Simulation summary

| Formula | Symmetry | Case | Theory | Remark | Result |
|---|---|---|---|---|---|
| gas-phase fragmentation [RhH(CO)2]⁺ → [RhH(CO)]⁺ + CO | - | - | ωB97M-V//ωB97X-D3(BJ) | not checked against measurements | dissociation energy at 0 K 1.64 eV |
| α-GeSe | Pnma, #62 | As replacing Ge (AsGe) | G0W0 from r2SCAN + r2SCAN+rVV10 relaxation energies | not converged with the cell's size; not checked against measurements | trap level E_t − E_v (+1/-1) 1.02 eV |
| amorphous In-Zn oxide (In:Zn = 1:3) | - | O atom (bonded to 1 In and 4 Zn at 1.95 to 2.27 Å), defect-free, quenched sample 4 | r2SCAN | such values missed their lab check; a learned potential made the glass | oxygen-17 quadrupolar coupling C_Q 1.28 MHz; η (EFG) 0.86 |
| Mo(PhEt)2 adsorbed on Mo(111) | - | PhEt: ethylbenzene | r2SCAN+rVV10//rev-vdW-DF2 | the same calculation in rev-vdW-DF2 missed its lab check; some starts fell apart, so it may be short-lived | binding energy to the surface (negative if bound) -2.34 eV; formation energy relative to Mo(s), CH4(g) and H2(g) 16.14 eV |
| amorphous form of InGaZnO4 | - | Zn atom (bonded to 4 O at 1.88 to 2.02 Å), quenched sample no. 3, free of defects | r2SCAN | such values missed their lab check; a learned potential made the glass | ⁶⁷Zn quadrupolar coupling constant C_Q 18.4 MHz; η (EFG) 0.38 |
| pristine (111) facet of Ag | - | ordered monolayer of the carboxylic acid C9H18O2 (R-COOH → RCOO* + ½ H2, R = octyl), coverage 5.56 molecules nm⁻², 2 per surface cell | r2SCAN+rVV10 on rev-vdW-DF2 geometries | this kind of calculation missed its lab check; such changes were mostly too negative | work function change upon coating -0.21 eV |
| monoclinic (P21/c) HfO2 | - | clamped to the polar phase's (111) plane at 0% biaxial strain, in its own lowest orientation | r2SCAN+rVV10 | the monoclinic phase is strongly distorted | density 10.006 g cm⁻³; effective frequency of the polar phonons 279 cm-1 |
| CH2CHCH* + O* -> CHCHCH* + OH* on Rh (211) | - | - | optB88-vdW//rev-vdW-DF2 | the same calculation in rev-vdW-DF2 missed its lab check | E_TS − E_IS, with the reactants adsorbed separately as the initial state 1.22 eV |
| TiCl3(AsH3) + Cl channel of gas-phase TiCl4(AsH3) dissociation | - | - | PBE0-D3(BJ)//ωB97X-D3(BJ) | not checked against measurements | 0 K bond dissociation energy 3.31 eV |
| gaseous Rh(C2H4)2⁺ | - | singlet, cation of: bis(ethylene)rhodium | PBE0-D3(BJ)//ωB97X-D3(BJ) | a ground state's spin is unsure | singlet-to-triplet electronic energy change 0.09 eV |
| gas-phase reaction SiF3CH3 → CH3F + SiF2 | - | - | PBE0-D3(BJ) | the same calculation in ωB97M-V missed its lab check on main-group barriers | enthalpy of activation at 298 K for a single step 501.4 kJ/mol; single-step activation entropy at 298 K and 1 bar 19 J/(mol K) |
| the transition state of the gas-phase abstraction SiH2(CH3)2 + OH → SiH(CH3)2 + H2O | - | doublet path | ωB97X-D3(BJ) | - | imaginary frequency magnitude 122 cm-1; Hirshfeld charge of the first reactant fragment -0.02 e; summed atomic spin populations Σρ_spin of the reactant 1 fragment 0.02 |
| In-Ga-O in the amorphous phase (In:Ga at. ratio 1:1) | - | In atom (neighbours O at 2.13, 2.14, 2.14, 2.15, 2.21 and 2.42 Å; nearest metal Ga at 2.93 Å; 4.98 Å from the defect) at an O vacancy (charge +1; the missing O was bonded to 1 In and 2 Ga; nearest metals Ga at 1.7 Å, In at 1.9 Å, Ga at 2.5 Å, Ga at 3.3 Å and In at 3.4 Å) | LAK on r2SCAN geometries | a learned potential made the glass; this form is never the stable one in HSE06 | integrated s spin density within the atom's PAW sphere 0.002 electrons; p contribution to the atom's net spin in its projector augmented-wave (PAW) sphere 0.001 electrons; net spin of d character in the atom's projector augmented-wave sphere 0.001 electrons |
| bare W(110) | - | reaction SiMe3Cl → SiC3H9* + Cl* (SiMe3Cl = chlorotrimethylsilane), 1.13 nm² cell | r2SCAN+rVV10 | not checked against measurements | reaction energy from the separated reactants to the adsorbed products, with the surface annealed -2.56 eV |
| 4H-SiC(0001), with one OH on each top Si atom | - | F atom (bonded to Hf) of intact adsorbed HfF4, coverage 1.02 per nm² | HSE06 ΔSCF on r2SCAN+rVV10 geometries | not checked against measurements; an idealized termination | F 1s binding energy shift relative to F bonded to Hf in gas-phase HfF4 -3.96 eV |
| gas-phase dissociative ionization e⁻ + ZrCl3(NMe2) → ZrCl2(NMe2) + Cl⁺ + 2 e⁻ | - | - | B2GP-PLYP-D3(BJ)//ωB97X-D3(BJ) | not checked against measurements | thermochemical threshold E_th(0 K) 17.94 eV |
| Si vacancy with added H near the interface of HfO2/SiO2 on Si0.75Ge0.25(001) strained to Si | - | 3.1 Å beneath interface 1 in Si0.75Ge0.25, upper (001) Si0.75Ge0.25–SiO2 interface | HSE06 | one site in one model; one charge is only metastable; this method missed its lab check | (+1/0) charge transition level above the VBM of Si0.75Ge0.25 -0.06 eV; (-1/-2) charge transition level above the VBM of Si0.75Ge0.25 1.19 eV |
| atomic S adsorbed on hydroxylated α-Al2O3(0001), with 15.3 bridging OH per nm² | - | coverage 0.73 per nm² | RPBE-D3//r2SCAN+rVV10 | not checked against measurements | ΔE_ads (negative means binding) -1.50 eV |
| interstitial H2 in an amorphous In–Ga–Zn oxide with atomic ratio In:Ga:Zn = 5:1:6 | - | mean over sites beside voids | r2SCAN + transition-state theory | a learned potential made the glass; not checked against measurements | common logarithm of the H2 → M–H + hydroxyl hop rate per second over the lowest barrier, q = 0, 100 °C 7.7; common logarithm of the H2 → M–H + hydroxyl hop rate per second over the lowest barrier, q = 0, 250 °C 8.9; common logarithm of the H2 → M–H + hydroxyl hop rate per second over the lowest barrier, q = 0, 400 °C 9.6 |
| Hf0.5Zr0.5O2:Ga (Pca2₁, 6.25% cation-site substitution, 1.56% of O sites vacant for charge balance) | - | biaxially strained (0%) (001) film, one Hf15Zr15Ga2O63 special quasi-random supercell, monodomain state, direction 1 the long axis and direction 3 the polar axis, with P measured from fluorite | r2SCAN+rVV10 | not checked against measurements | C44 76 GPa; C55 69 GPa; C66 108 GPa |
| gaseous SnMe(OH) | - | name: hydroxo(methyl)tin | binary-encounter-Bethe (BEB) theory on Hartree-Fock orbitals with an ωB97M-V threshold | not checked against measurements | ⟨σ_ion v⟩ for Maxwellian electrons at kT_e = 2 eV 4.7e-16 m³/s; ⟨σ_ion v⟩ for Maxwellian electrons at kT_e = 3 eV 2.9e-15 m³/s; ⟨σ_ion v⟩ for Maxwellian electrons at kT_e = 5 eV 1.6e-14 m³/s; ⟨σ_ion v⟩ for Maxwellian electrons at kT_e = 10 eV 7e-14 m³/s |
| polar o-Hf0.5Zr0.5O2 with 12.5% of the cations replaced by Ce | - | biaxially strained (0%) (001) film, one Hf14Zr14Ce4O64 special quasi-random supercell, monodomain state, direction 1 the long axis and direction 3 the polar axis, with P measured from fluorite | r2SCAN+rVV10 | not checked against measurements | C11 362 GPa; C22 387 GPa; C33 379 GPa; C23 136 GPa; C13 119 GPa; C12 148 GPa |
| layered hexagonal (held flat) AlN with Mg on 4.17% of the cation sites and Sn on 4.17% of the cation sites | - | stress-free, one quasi-random Al44Mg2Sn2N48 cell | HSE06 on r2SCAN+rVV10 geometries | this method missed its lab check | calculated band-gap energy (counting any defect levels) 4.04 eV |
| clean, distorted cubic TaN(100) surface | - | surface N atom (bonded to 4 Ta, and to Si of the adsorbate; 0.3 Å above the adsorbate-free surface's top heavy atom) beside reacted SiCl4 (split into Si (on N) and 4 × Cl (on Ta)), at a coverage of 0.65/nm² | r2SCAN ΔSCF on r2SCAN+rVV10 geometries | its lab check passed, but had no case like this; the thin slab distorts; the surface is metastable, as it has a lower form; the slab is probably too thin, so it may be 0.4 eV off; other products may be lower | N 1s BE (vs. E_F, one-point calibration to experiment) 397.70 eV; N 1s relative binding energy (substrate line set to zero) -0.72 eV; initial-state part of BE(N 1s) − BE(substrate N 1s) -0.93 eV; final-state relaxation term in BE(N 1s) − BE(substrate N 1s) 0.21 eV |
| InMe3 adsorbed on α-cristobalite SiO2(101) with 2.4 OSiMe3 and 2.4 OH per nm² | - | intact molecule, surface coverage 0.61 nm^-2 | RPA+rSE@PBEsol//r2SCAN+rVV10 | not checked against measurements; distant slab atoms move, so it may depend on the cell's size; one of several forms of this termination | ΔE_ads (negative means binding) -0.67 eV |
| PH3 adsorbed on Al-terminated θ-CuAl2(001) | - | - | optB88-vdW//rev-vdW-DF2 | the same calculation in rev-vdW-DF2 missed its lab check on binding energies | free energy of adsorption with harmonic vibrational contributions at 200 °C and 10 Pa 0.57 eV; free energy of adsorption with harmonic vibrational contributions at 300 °C and 10 Pa 0.78 eV; free energy of adsorption with harmonic vibrational contributions at 400 °C and 10 Pa 0.99 eV |
| reaction CN* → C* + N* on Si-terminated IrSi(011) (axes b < a < c) | - | - | optB88-vdW//rev-vdW-DF2 | the same calculation in rev-vdW-DF2 missed its lab check; the barrier may be too low, as DFT didn't follow the whole path | barrier height from the adsorbed reactant to the transition state 3.04 eV |
| gas-phase dissociation TaCl4(StBu)⁺ → TaCl4 + StBu⁺ (rearranged) | - | - | ωB97M-V//ωB97X-D3(BJ) | not checked against measurements | dissociation energy at 0 K 0.39 eV |
| clean Ru(0001) surface after addition of 5.3 Cl/nm² | - | recoil ejection of Cl from the surface, T = 0 K, cell area A = 0.76 nm², outward recoil ⊥ surface, outermost Cl bound to 3 substrate Ru atoms | r2SCAN molecular dynamics | not checked against measurements | est. post-escape outward K.E. of Cl (recoil energy 4.096 eV) 0.13 eV; est. post-escape outward K.E. of Cl (recoil energy 5.773 eV) 1.82 eV |
| amorphous In2O3 | - | In atom (bonded to 5 O; 3.68 Å from the defect) at interstitial H (charge +1; as a hydroxyl; nearest metals In at 2.5 Å, In at 2.6 Å, In at 2.7 Å, In at 2.8 Å and In at 3.0 Å) | HSE06 on r2SCAN geometries | such values missed their lab check, which had only other elements; a learned potential made the glass | quadrupole coupling constant C_Q of ¹¹⁵In 177 MHz |
| otherwise clean GaAs(001)-β2(2×4) | - | reaction PH2* → PH* + H* (decomposition of an adsorbed fragment; the group's H moves to a surface As atom that is three or more bonds from its site, and its P atom bonds to a surface Ga atom that is two bonds from its site) at a threefold atom at the trench's edge and the dimer atom that it bears (Ga-PH2 and As-H), 2.55 nm² cell | transition-state theory on HSE06-D3(BJ)//r2SCAN+rVV10 | r2SCAN+rVV10 missed its lab check on barriers | decadic logarithm of the kinetic constant for passing over the barrier, k in s⁻¹, at 400 °C 4.6; decadic logarithm of the kinetic constant for passing over the barrier, k in s⁻¹, at 550 °C 5.9; decadic logarithm of the kinetic constant for passing over the barrier, k in s⁻¹, at 700 °C 6.8 |
| gas-phase DEA reaction SiH(SiH3)2 + e⁻ → Si(SiH3)2 + H⁻ | - | - | ωB97M-V//ωB97X-D3(BJ) | not checked against measurements | thermochemical threshold E_th(0 K) 2.19 eV |